First-principles data

At the binary-encounter-Bethe (BEB) theory on Hartree-Fock orbitals with an ωB97M-V threshold level, gaseous PCl4 (name: phosphorus tetrachloride) (remark: not checked against measurements) shows an electron-impact ionization rate coefficient (Maxwellian electrons, kT = 2 eV) of 2.8e-16 m³/s, an electron-impact ionization rate coefficient (Maxwellian electrons, kT = 3 eV) of 2.4e-15 m³/s, an electron-impact ionization rate coefficient (Maxwellian electrons, kT = 5 eV) of 1.8e-14 m³/s and an electron-impact ionization rate coefficient (Maxwellian electrons, kT = 10 eV) of 9.8e-14 m³/s.